DFT results

Within r²SCAN, a (001) slab of Br1 Nd3 S8 Si2 [#15] (terminated by Si over S) (remark: 4f levels left out) is found to have an offset of occupied surface levels above the VB edge of 0.13 eV, a depth of empty surface states below the conduction band minimum of 0.18 eV and an isotropic surface stress f (tensile positive) of 0.9 N/m. A (100) slab of palladium(II) disulfate [#14] (terminated by Pd over half a layer of O and O) was studied in r²SCAN, where its offset of occupied surface levels above the VB edge equals 0.24 eV, its depth of empty surface states below the conduction band minimum equals 0.48 eV and its isotropic surface stress f (tensile positive) equals -0.4 N/m.